Calculated properties

- Fe6Ga (C2/m): PBEsol+DMFT maximum long-time d-shell magnetic moment in the paramagnetic phase 2.202 Bohr magnetons, largest instantaneous d-shell magnetic moment 2.551 Bohr magnetons
- PdGaO2 (palladium gallium oxide) (P63/mmc, hexagonal): PBEsol+DMFT maximum long-time d-shell magnetic moment in the paramagnetic phase 0.086 Bohr magnetons, largest instantaneous d-shell magnetic moment 0.884 Bohr magnetons
- FeNbGe2 (iron niobium germanide) (P4/nmm, tetragonal), Nb-site Mo (Mo(Nb)), site fraction 1/8: PBEsol+DMFT maximum long-time d-shell magnetic moment in the paramagnetic phase 1.943 Bohr magnetons, largest instantaneous d-shell magnetic moment 2.399 Bohr magnetons
- Ti3In (Pm-3n), neutral In vacancy, 32-atom cell: PBEsol+DMFT maximum long-time d-shell magnetic moment in the paramagnetic phase 0.329 Bohr magnetons, largest instantaneous d-shell magnetic moment 1.703 Bohr magnetons
- clinopyroxene MgGeO3 (C2/c), Mo substituting for Mg (site 2 of 2), 8.33% Mo: PBEsol+DMFT maximum long-time d-shell magnetic moment in the paramagnetic phase 2.828 Bohr magnetons, largest instantaneous d-shell magnetic moment 2.962 Bohr magnetons
- Rh2CoAl (P3m1), (11-20) surface, 5.4 Å film: PBEsol+DMFT maximum long-time d-shell magnetic moment in the paramagnetic phase 1.284 Bohr magnetons, largest instantaneous d-shell magnetic moment 1.746 Bohr magnetons, effective mass enhancement 2.342
- Na2LiCoH6 (sodium lithium cobalt hydride) (P-3m1, trigonal), (11-20) face, thickness t = 7.5 Å: PBEsol+DMFT maximum long-time d-shell magnetic moment in the paramagnetic phase 0.030 Bohr magnetons, largest instantaneous d-shell magnetic moment 1.175 Bohr magnetons
- Sc3RuGa2Al3 (P31m), Zn substituting for Ga, 1 in 6: PBEsol+DMFT maximum long-time d-shell magnetic moment in the paramagnetic phase 0.066 Bohr magnetons, largest instantaneous d-shell magnetic moment 1.421 Bohr magnetons
- D88 V5Si3, Si-site Sb (Sb(Si)), site fraction 1/12: PBEsol+DMFT maximum long-time d-shell magnetic moment in the paramagnetic phase 0.388 Bohr magnetons, largest instantaneous d-shell magnetic moment 1.960 Bohr magnetons
- YNiSiN, (100) film, thickness: approx. 7 Å, indexing: ordered cell, substitution: Co for outermost Ni: PBEsol+DMFT maximum long-time d-shell magnetic moment in the paramagnetic phase 0.301 Bohr magnetons, largest instantaneous d-shell magnetic moment 1.391 Bohr magnetons, effective mass enhancement 1.233
- BaNi2Zn3 intermetallic (Cmcm, orthorhombic): PBEsol+DMFT maximum long-time d-shell magnetic moment in the paramagnetic phase 0.048 Bohr magnetons, largest instantaneous d-shell magnetic moment 0.906 Bohr magnetons, effective mass enhancement 1.142
- Cu2Sb-type MnAlGe (P4/nmm), Ga substituting for Ge, 1 in 8: PBEsol+DMFT maximum long-time d-shell magnetic moment in the paramagnetic phase 1.922 Bohr magnetons, largest instantaneous d-shell magnetic moment 2.559 Bohr magnetons
- Ti2TaNbO8 (titanium tantalum niobium oxide) (Cm, monoclinic), O-site N (N(O)) (site 1 of 8), site fraction 1/32: PBEsol+DMFT maximum long-time d-shell magnetic moment in the paramagnetic phase 0.434 Bohr magnetons, largest instantaneous d-shell magnetic moment 1.421 Bohr magnetons
- paramontroseite VO2 (Pnma), (100) surface, 4.6 Å film: PBEsol+DMFT maximum long-time d-shell magnetic moment in the paramagnetic phase 0.684 Bohr magnetons, largest instantaneous d-shell magnetic moment 1.600 Bohr magnetons, effective mass enhancement 2.026
- MnNi3 intermetallic (R-3m, rhombohedral): PBEsol+DMFT maximum long-time d-shell magnetic moment in the paramagnetic phase 3.333 Bohr magnetons, largest instantaneous d-shell magnetic moment 3.542 Bohr magnetons
- CoAg3Cu2 intermetallic (C2/m, monoclinic), (100) face, thickness t = 4.1 Å: PBEsol+DMFT maximum long-time d-shell magnetic moment in the paramagnetic phase 1.557 Bohr magnetons, largest instantaneous d-shell magnetic moment 1.793 Bohr magnetons, effective mass enhancement 5.315
- MnNi2Zn intermetallic (Fm-3m, cubic): PBEsol+DMFT maximum long-time d-shell magnetic moment in the paramagnetic phase 3.508 Bohr magnetons, largest instantaneous d-shell magnetic moment 3.655 Bohr magnetons
- Ca2MnO4 (calcium manganese oxide) (Pbam, orthorhombic), (010) face, thickness t = 9.2 Å: PBEsol+DMFT maximum long-time d-shell magnetic moment in the paramagnetic phase 3.008 Bohr magnetons, largest instantaneous d-shell magnetic moment 3.201 Bohr magnetons
- LaNi2GeSb (P4/nmm, tetragonal), (110) face, thickness t = 4.3 Å: PBEsol+DMFT maximum long-time d-shell magnetic moment in the paramagnetic phase 0.106 Bohr magnetons, largest instantaneous d-shell magnetic moment 1.006 Bohr magnetons, effective mass enhancement 1.276
- FeCuAl intermetallic (P4/nmm, tetragonal), (100) face, thickness t = 5.8 Å: PBEsol+DMFT maximum long-time d-shell magnetic moment in the paramagnetic phase 2.576 Bohr magnetons, largest instantaneous d-shell magnetic moment 2.751 Bohr magnetons
- L12 TiCo3 (Pm-3m, cubic), Ti-site Ge (Ge(Ti)), site fraction 1/8: PBEsol+DMFT maximum long-time d-shell magnetic moment in the paramagnetic phase 0.395 Bohr magnetons, largest instantaneous d-shell magnetic moment 1.614 Bohr magnetons
- ScFe2Al4 (I4/mmm), neutral Sc-on-Al antisite, 28-atom cell: PBEsol+DMFT maximum long-time d-shell magnetic moment in the paramagnetic phase 1.238 Bohr magnetons, largest instantaneous d-shell magnetic moment 2.054 Bohr magnetons
- FeIrPt6 intermetallic (I4/mmm, tetragonal): PBEsol+DMFT maximum long-time d-shell magnetic moment in the paramagnetic phase 2.821 Bohr magnetons, largest instantaneous d-shell magnetic moment 2.995 Bohr magnetons
- TiPtAl intermetallic (P63/mmc, hexagonal): PBEsol+DMFT maximum long-time d-shell magnetic moment in the paramagnetic phase 0.259 Bohr magnetons, largest instantaneous d-shell magnetic moment 1.631 Bohr magnetons